Computed values

Compound, System, Functional, Remark, "Length of the In–F bond formed in the reaction, in the product geometry [Å]"
"a-InGaZnO4, surface OH number density = 6.9 per nm²", "etch step *In + *OH + HF(g) + NH3(g) → *In-F + H2O(g) + NH3(g) (HF turning OH into H2O, with NH3 as the proton's relay, with its F going to In), 1.16 nm² supercell", r2SCAN+rVV10, "one patch of a glass that a learned potential made; other bonds change too; the surface is metastable, as it has a lower form", 1.99